Simulation summary

Crystal & System & Functional & Remark & Bader charge of the reacting O atom at the transition state [e] & Bader charge of the reacting Ge atom at the transition state [e] & Bader charge of the reacting Cl atom at the transition state [e] & Bader charge of the reacting H atom at the transition state [e] \\
\hline
single-silanol-terminated (101) surface of α-cristobalite SiO₂ with a hydroxyl density of 4.9 nm⁻² & etch step (*O)3GeF + HCl(g) → (*O)2GeClF + *OH (HCl breaking the Ge-O back bond; Ge in place of the reacting Si atom), 1.63 nm² cell & r2SCAN+rVV10 & charges from the smooth valence density & -1.43 & 2.55 & -0.62 & 0.61 \\